{"formula": "2H-molybdenum(IV) sulfide", "case": "complex of a carbon-on-sulfur substitution and a tungsten-on-molybdenum substitution, 2H polytype, at the measured lattice, charge 0, Cs symmetry, local vibrational mode: the 3rd highest of 3", "xc": "RPBE", "harmonic frequency ω [cm^-1]": 599}
{"formula": "atomic H adsorbed on Al/Ni-terminated NiAl(110) precovered with 6.4 NH per nm²", "case": "0.94 nm² cell", "xc": "rev-vdW-DF2", "remark": "this method missed its lab check on clean surfaces", "ΔE_f (vs. H2(g)) [eV]": -0.37, "change in adsorption energy relative to the clean surface (positive = weaker binding) [eV]": -0.07}
{"formula": "1 Nb_Mg + 3 Li_Mg in 16-formula-unit rock-salt MgO", "case": "lowest arrangement found, stress-free, space group Fmm2, pseudocubic axes a ≤ b ≤ c", "xc": "PBEsol", "remark": "the same calculation in r2SCAN+rVV10 missed its lab check", "frequency of the soft mode polarized along a [cm^-1]": 250, "frequency of the soft mode polarized along b [cm^-1]": 221, "frequency of the soft mode polarized along c [cm^-1]": 221, "soft-mode share of the a-axis lattice permittivity": 0.13, "fraction of the b-axis ionic permittivity due to the soft mode": 0.12, "c-axis soft-mode contribution normalized to the c-axis ionic dielectric constant": 0.12}
{"formula": "bare W(110)", "case": "surface W atom (bonded to H and 10 W, and to C of the adsorbate; level with the adsorbate-free surface's top heavy atom) beside intact adsorbed Hf(NEtMe)4, coverage 0.67 per nm²", "xc": "r2SCAN on r2SCAN+rVV10 geometries", "ground-state Bader charge of W [e]": 0.03, "Bader charge on W in the core-hole state, including the charge of the hole [e]": -0.55}
{"formula": "α-quartz SiO2(0001) with a silanol number of 9.7 OH/nm² (all geminal)", "case": "etch step (*O)SiF3 + HF(g) + MeOH(g) → *OH + CH3OH(g) + SiF4(g) (HF breaking the last Si-O back bond, with MeOH as the proton's relay; once the site has reacted with 1 HF), A_cell = 1.44 nm²", "xc": "transition-state theory on HSE06-D3(BJ)//r2SCAN+rVV10 with a CCSD(T) cluster correction", "remark": "r2SCAN+rVV10 missed its lab check on barriers", "log₁₀ of the surface reaction rate constant k (s⁻¹) from the adsorbed state at 25 °C": -12.3, "log₁₀ of the surface reaction rate constant k (s⁻¹) from the adsorbed state at 250 °C": -2.9, "log₁₀ of the surface reaction rate constant k (s⁻¹) from the adsorbed state at 600 °C": 2.2}
{"formula": "amorphous Ga-Zn oxide (Ga:Zn = 1:1)", "case": "O atom (bonded to 1 Ga and 2 Zn; 3.18 Å from the defect) at interstitial H (charge -1; as a hydroxyl; nearest metals Zn at 2.4 Å, Zn at 2.4 Å, Zn at 2.6 Å, Zn at 2.7 Å and Zn at 3.2 Å)", "xc": "LAK on r2SCAN geometries", "remark": "such values missed their lab check; a learned potential made the glass; metals trap two of the electrons; includes a lasting rearrangement of the glass", "¹⁷O quadrupolar coupling constant C_Q [MHz]": 4.56}
{"formula": "[Cu(C6H12NO4)(H2O)2]+ in aqueous media", "case": "distorted octahedral, doublet, ligand bound by 2 alcohol OH, 1 amine N and 1 carboxyl O, protonated at coordinated alcohol O ×2; ligand, in any protonation state: bicinate", "xc": "ωB97M-V/SMD//B3LYP-D4 with no outer waters", "HOMO level [eV]": -9.781, "LUMO energy (may be a diffuse state) [eV]": -0.560, "solvation energy ΔE_solv in implicit solvent [kJ/mol]": -350.2, "dipole moment (origin at the center of mass) [D]": 13.86}
{"formula": "low-density amorphous structure of InGaZnO4 at 5.24 grams per cubic centimetre", "case": "In atom (neighbours O at 2.08, 2.08, 2.17, 2.21, 2.22 and 2.48 Å; nearest metal Ga at 3.02 Å; 3.45 Å from the defect) at an O vacancy holding one H (charge 0; as H on metal; the missing O was bonded to 2 In and 1 Ga; nearest metals Ga at 2.0 Å, In at 2.3 Å, In at 2.9 Å, Ga at 3.0 Å and In at 3.5 Å)", "xc": "r2SCAN", "remark": "a learned potential made the glass; it may ionize in a larger cell; this form is never the stable one in HSE06", "atomic s spin population ρ_s in the PAW sphere [electrons]": 0.007, "p component of the local spin magnetization in the PAW sphere [electrons]": 0.002, "n_d↑ − n_d↓ in the atom's PAW sphere [electrons]": 0.000}
{"formula": "isolated Zr atom adsorbed at the B-type ledge of Rh(111) (triangular microfacet geometry)", "xc": "r2SCAN+rVV10", "remark": "this method missed its lab check on barriers; the slab's magnetism may be an artefact", "upper-terrace diffusion barrier (hopping) [eV]": 0.303, "edge-diffusion activation barrier at the lower step edge (hop mechanism) [eV]": 0.323, "activation energy for hopping down over the step edge, starting at the upper edge [eV]": 0.947, "E_ES (hopping), descent saddle relative to terrace saddle [eV]": 0.845, "descent saddle-point energy for the exchange mechanism, relative to the upper-edge adsorption site [eV]": 0.258, "saddle-point energy for step descent by exchange relative to the terrace-diffusion saddle point [eV]": 0.155}
{"formula": "splitting of surface-bound N2H4 into 2 surface-bound NH2 fragments on the (321) face of molybdenum already carrying 9.0 CO per square nanometer", "case": "slab cell with a surface area of 1.11 nm²", "xc": "RPBE//rev-vdW-DF2", "remark": "the layer rearranges into a lower form than its reference; the layer has a lower arrangement that the search missed; counts from the reactant's rearranged layer; the search may have missed a lower arrangement of the layer", "activation energy from the adsorbed reactant [eV]": 0.39}
{"formula": "TiN(111) surface with every next-layer N site occupied by NH", "case": "reaction N-TiCl3* + H → N-TiCl2* + HCl (ligand's removal by a hydrogen atom; following N-H* + TiCl4 → N-TiCl3* + HCl; the grafted Ti is bonded to one N and two NH of the surface), in-plane supercell area 0.93 nm²", "xc": "rev-vdW-DF2//r2SCAN+rVV10", "remark": "not checked against measurements", "activation barrier relative to the adsorbed state [eV]": -0.06, "transition-state energy relative to the separated reactants [eV]": -0.22, "reverse barrier from the adsorbed products [eV]": 1.96, "overall energy barrier including desorption (largest rise from any state to a later one) [eV]": 0.43}
{"formula": "reaction SiHCl3* → SiHCl2* + Cl* on Si-terminated PtSi(011) (axes b < a < c) precovered with 6.3 Cl per nm²", "case": "slab cell with a surface area of 1.58 nm²", "xc": "harmonic transition-state theory on optB88-vdW//rev-vdW-DF2", "remark": "the same calculation in rev-vdW-DF2 missed its lab check on clean surfaces' barriers; the barrier may be too high, as the path starts above the reactants' lowest state; the surface itself rearranges", "log₁₀ of the forward rate constant k_f (s⁻¹) at 200 °C": -13.2, "log₁₀ of the forward rate constant k_f (s⁻¹) at 300 °C": -8.8, "log₁₀ of the forward rate constant k_f (s⁻¹) at 400 °C": -5.8, "log10 of the reactive uptake coefficient at 300 °C, excluding site blocking by the layer": -21.3}